Computed values

Pd-Au-Sn compound Pd9AuSn2 in #123, neutral gold on the tin site (Au_Sn), 24-atom supercell by MS1 → D(E) averaged from about 0.4 eV below to about 0.4 eV above EF 0.865 states/eV per atom
Ti-Au-Zn compound TiAuZn2 in #225, (110) surface, 4.4 Å thick film by DFT-r2SCAN → D(E) averaged from about 0.2 eV below to about 0.2 eV above EF 0.941 states/eV per atom
GaAlNP in #8, tellurium replacing phosphorus (Te_P) (site 2 of 3), 1/9 substitution by DFT-r2SCAN → substitutional energy 2.40 eV
Ta4N5 in I4/m by DFT-r2SCAN → mean atomic volume 11.2 Å³ per atom
gold tin antimonide AuSn2Sb in #166, (10-10) surface, 7.3 Å thick film by optB86b-vdW (remark: doubtful) → D(E) averaged from about 0.2 eV below to about 0.2 eV above EF 0.333 states/eV per atom
Ta2CSb2 in R-3m, sheet, 1 layer by DFT (LDA) → D(E) averaged from about 0.2 eV below to about 0.2 eV above EF 0.426 states/eV per atom
cadmium indium tin phosphide CdIn2SnP4 in #121 by M05-2X → calculated band-gap energy 3.23 eV
BaBiS2F in #129, (100) surface, 6.3 Å thick film by HISS+SOC → VBM depth below vacuum 4.57 eV